Q: What does RPBE give for the vacancy-ordered double perovskite Cs2SnBr6 (1 1 1) surface (film 18.7 angstroms in thickness)?
A: The E_vac − E_CBM is 4.5 eV.

Task: estimate the DFT-PBEsol result for an arsenic dopant on a germanium site (AsGe) in Si6C5Ge in P1, no. 1 (1-in-4 replacement).
Answer: substitution energy E_sub -0.1 eV

Q: What does r2SCAN+D3(BJ) give for a two-dimensional (2D) nanosheet of In2SeS in Cm, no. 8 (number of layers: 1)?
A: The average nearest-neighbor distance is 2.574 Å, the geometric thickness (center to center of the outermost atoms) is 3.245 Å, the a-axis lattice constant is 3.968 Å and the unit cell dimension b is 11.02 Å.

Task: estimate the DFT-PBEsol result for a neutral Pd vacancy in PdSe in P-3m1 (36-atom cell).
Answer: N(E) within ~0.4 eV of E_F 0.548 states/eV per atom

Q: What does DFT-r2SCAN give for C4Si in R-3m, no. 166?
A: The a-axis lattice constant is 2.770 Å and the length of lattice vector c is 34.24 Å.

Task: estimate the DFT (LDA) result for Al3In5N4P4 in Cm, no. 8.
Answer: average distance from Al to the nearest atom 1.905 Å and average distance from In to the nearest atom 2.189 Å

Task: estimate the PBE+D3(BJ) result for MoSSe in P-6m2, no. 187 ((0001) biaxial strain, ε_∥ = +0.8%).
Answer: a-axis lattice constant 3.236 Å and length of lattice vector c 12.36 Å

Q: What does DFT-HSE06 give for a two-dimensional (2D) nanosheet of SnBiSbTe4 in R3m, no. 160 (number of layers: 1)?
A: The theoretical band gap is 0.9 eV.

Experiment gives Mo (bcc, Im-3m) a mean surface energy of 2.2 J/m².
Task: estimate the DFT-PBEsol result for the Mo (1 1 0) surface (film 6.6 angstroms in thickness) (remark: doubtful: it includes the strain energy of another functional's geometry).
Answer: surface formation energy 3.3 J m-2

Task: estimate the DFT-PBEsol result for a vanadium dopant on a titanium site in Na2CuTiS4 (sodium copper titanium sulfide) in P-6m2, no. 187 (1-in-4 replacement).
Answer: substitution energy E_sub 1.0 eV

Q: What does r2SCAN+D3(BJ) give for a two-dimensional (2D) nanosheet of Hf3Se5S in P31m, no. 157 (number of layers: 1)?
A: The theoretical band gap is 1.1 eV.

Q: What does DFT-PBE give for the Ge2N2O (0 1 0) surface in Cmc21, no. 36 (film 11.6 angstroms in thickness)?
A: The VBM depth below vacuum is 6.6 eV.

Task: estimate the vdW-DF-cx result for a tantalum dopant on a zirconium site (TaZr) in Zr2TiSe6 (zirconium titanium selenide) in C2/m, no. 12 (1-in-6 replacement).
Answer: N(E) within ~0.4 eV of E_F 0.345 states/eV per atom

Task: estimate the DFT-r2SCAN result for the (110) surface of Heusler Ni2MnSn in Fm-3m (4.2 Å film).
Answer: total magnetic moment per atom 1.3 Bohr magnetons per atom

Task: estimate the DFT-PBE result for the rock-salt CsCl (1 1 0) surface in Fm-3m, no. 225 (film 7.5 angstroms in thickness).
Answer: E_vac − E_CBM 1.4 eV

Q: What does PBE+D3(BJ) give for a two-dimensional (2D) nanosheet of BiInSe3 (bismuth indium selenide) in P21/m, no. 11 (2-layer slab)?
A: The average nearest-neighbor distance is 2.773 Å, the geometric thickness (center to center of the outermost atoms) is 16.14 Å and the mean interlayer spacing ⟨d⟩ is 9.369 Å.

Task: estimate the DFT-PBEsol result for Li8SeS3 in Pm-3m, no. 221.
Answer: average electronic part of the relative permittivity 4.084, n_avg (long-wavelength limit, mean over directions) 2.021 and Δn (n_e − n_o) 0.000

Task: estimate the DFT-PBE result for the (0 1 0) facet of TiIrO4 (titanium iridium oxide) in P21/c, no. 14 (film 4.8 angstroms in thickness).
Answer: surface formation energy 1.3 J m-2

Q: What does DFT-PBE give for neutral hydrogen at an interstitial site (H_i) in Pt2Si (platinum silicide) in I4/mmm, no. 139 (supercell size: 24 atoms, chemical potential limit: Si-rich) (remark: doubtful: it includes the strain energy of another functional's geometry)?
A: The E_form is 1.3 eV.

Q: What does PBE+D3(BJ) give for the neutral aluminum vacancy (VAl) in AgCuAl2 intermetallic in Pmmm, no. 47 (simulation box of 32 atoms)?
A: The N(E) within ~0.4 eV of E_F is 0.286 states/eV per atom.

Task: estimate the DFT-r2SCAN result for a neutral aluminum-on-nickel antisite (AlNi) in RuNiAl3 intermetallic in I4mm, no. 107 (25-atom supercell, referenced to the pure elements).
Answer: E_form 1.5 eV

Task: estimate the DFT-PBEsol result for Al4P2AsSb in Pm, no. 6.
Answer: a-axis lattice constant 6.976 Å, unit cell dimension b 4.024 Å, length of lattice vector c 6.987 Å, crystal density 3.291 g cm⁻³, average nearest-neighbor distance 2.420 Å and mean Al–neighbor distance (4 nearest neighbors) 2.470 Å

Task: estimate the HSE06@PBE result for the Pb2P2S7 (0 0 1) surface in C2, no. 5 (film 21.8 angstroms in thickness).
Answer: theoretical E_g (direct) 2.948 eV

Task: estimate the r2SCAN+D3(BJ)+SOC result for a phosphorus dopant on a sulfur site (PS) (next to 3 W) in WNbS2Se2 in P3m1, no. 156 (1-in-8 replacement).
Answer: N(E) within ~0.4 eV of E_F 0.461 states/eV per atom